First-principles data

Within r²SCAN ΔSCF, a pair made of a carbon substitutional and fluorine in an interstitial position in α-germanium (at the measured lattice, charge -1, atom: F with 4 Ge at 2.11 to 2.58 Å and 1 C at 2.67 Å, part of the defect) (remark: such values missed their lab check, which had only other elements; one k-point can split like atoms by about 0.3 eV) is found to have a core-level F 1s binding-energy shift (relative to interstitial F at charge -1) of 0.82 eV, an initial-state part of the F 1s shift (relative to interstitial F at charge -1) of 0.76 eV and a final-state (screening) part of the F 1s shift (relative to interstitial F at charge -1) of 0.06 eV.